Simulation summary

| formula | space group | functional | remark | highest phonon wavenumber at q = 0 (without LO–TO splitting) [cm⁻¹] |
|---|---|---|---|---|
| Mg₃Zr₂Hf | I4/mmm | PET-OMAD-S (machine-learned potential) | without LO-TO splitting | 277 |
| Al₂InAg₃Se₆ | I-4 | PET-MAD-S 1.6 (machine-learned potential) | without LO-TO splitting | 364 |